Calculated properties

| Crystal | Space group | experimental value | Theory | Modulus of rigidity (G) [GPa] | E [GPa] |
|---|---|---|---|---|---|
| Ga₆Te₅Se | P-62m, no. 189 | - | r2SCAN+rVV10 | 17 | 42 |
| ZnZr8N4 | I4/m | - | r2SCAN | 70 | 182 |
| NaAsS2 | C2/c | - | r2SCAN | 16 | 39 |
| RbSm2CuS4 | Cmcm | - | r2SCAN+rVV10 | 33 | 83 |
| pyrochlore Lu2Ge2O7 | Fd-3m | - | r2SCAN | 131 | 328 |
| nickeline (NiAs) | P63/mmc | - | PBEsol | 53 | 143 |
| Ca₃SiO₅ | P4/ncc, no. 130 | Ca3SiO5 (phase not stated): Young's modulus = 135 GPa | r2SCAN | 50 | 115 |
| LaBiMnO₆ (lanthanum bismuth manganese oxide) | P-31c, no. 163 | - | r2SCAN | 54 | 143 |
| Ag₇CuMnGa₇O₈S₈ | P1, no. 1 | - | r2SCAN | 14 | 38 |
| intermetallic Fe₃Ir₂ | C2/m, no. 12 | - | r2SCAN | 105 | 273 |
| Cs₂GaBTe₅ | P-1, no. 2 | - | r2SCAN+rVV10 | 8 | 20 |
| La₃Bi₅O₁₂ (lanthanum bismuth oxide) | I-43m, no. 217 | - | r2SCAN | 35 | 87 |
| Ga₃Al₂O₆(AsO₄) | R-3, no. 148 | - | r2SCAN | 75 | 190 |
| ErCo₃Si₂ (erbium cobalt silicide) | P6₃/mmc, no. 194 | - | r2SCAN | 119 | 295 |
| LaThSiO₄N | P2₁/c, no. 14 | - | r2SCAN | 49 | 132 |
| Pd₃AuS₄ (palladium gold sulfide) | P4₂/m, no. 84 | - | r2SCAN | 32 | 89 |
| Ba₂TmCu₃O₆ (barium thulium copper oxide) | P4/mmm, no. 123 | - | r2SCAN | 48 | 126 |
| BaZnO₂ (barium zinc oxide) | P3₁21, no. 152 | - | r2SCAN | 36 | 97 |
| MnCoGe | Ima2 | - | r2SCAN | 69 | 179 |
| NaCaBiMoO₆ | P2₁, no. 4 | - | r2SCAN | 19 | 48 |
| intermetallic Ta₄Rh₃ | P6/mmm, no. 191 | - | r2SCAN | 133 | 341 |
| Pr₄NiSb₄ (praseodymium nickel antimonide) | P-43m, no. 215 | - | r2SCAN | 36 | 91 |
| SnTa2O6 | P-1 | - | r2SCAN | 36 | 90 |
| Ta₃SeI₄Br₃ | P6₃mc, no. 186 | - | r2SCAN+rVV10 | 18 | 45 |
| K3Fe2Co10As36 | P-3 | - | PBEsol | 94 | 225 |
| Zn₂TeSe | R3m, no. 160 | - | r2SCAN+rVV10 | 27 | 70 |
| Ni₅ZnGe₃ (nickel zinc germanide) | P6₃/mcm, no. 193 | - | r2SCAN | 35 | 97 |
| Zn₄GaAl₅Se₁₂ (zinc gallium aluminum selenide) | P1, no. 1 | - | r2SCAN | 22 | 54 |
| Cu3TiO4 | P2/m | - | r2SCAN+U | 41 | 113 |
| Sn2TeSe | R3m | - | r2SCAN+rVV10 | 21 | 53 |
| MgIn₂Te₄ (magnesium indium telluride) | I-4, no. 82 | - | r2SCAN+rVV10 | 14 | 37 |
| double perovskite LiBa₂IO₆ | - | - | r2SCAN | 47 | 120 |